{"compound": "ordered Mg0.25Zn0.75O", "space_group": "P3m1, trigonal", "system": "+1% (11-20) biaxial strain", "method": "rigid-ion Morse (force field)", "elastic strain energy [meV per atom]": 1.110, "⟨σ∥⟩ (tension positive) [GPa]": 1.562}